DFT results

gas-phase dissociative ionization e⁻ + BMe2Cl → BMeCl + CH3⁺ + 2 e⁻ | PBE0-D3(BJ)//ωB97X-D3(BJ) (remark: not checked against measurements) | thermochemical threshold at 0 K: 14.35 eV
SiC (space group P63mc), (5,1) 2SSF on (0001), polytype 6H, Zhdanov numbers along the outward normal of the Si face, one fault per 45 Å | DFT-r2SCAN (remark: not checked against measurements) | calculated bandgap of the fault-free crystal: 2.395 eV
gas-phase protolysis Pt(MeCp)(CH3)3 + N2H4 → Pt(NH2NH)(MeCp)(CH3)2 + CH4 | ωB97X-D3(BJ) | ΔS of reaction at 1 bar and 298 K: -43.9 J/(mol K) | zero-point energy difference (products minus reactants): -3.5 kJ mol⁻¹
amorphous InGaZnO4 of low density (5.53 g/cm³), Ga atom (bonded to 4 O; 3.93 Å from the defect) at an O vacancy holding one H (charge +1; as H on metal; the missing O was bonded to 1 In and 2 Zn; nearest metals Zn at 1.5 Å, Zn at 1.6 Å, In at 2.5 Å, Ga at 2.9 Å and Zn at 3.4 Å) | LAK on r²SCAN geometries (remark: such values missed their lab check; a learned potential made the glass) | C_Q(⁷¹Ga): -15.0 MHz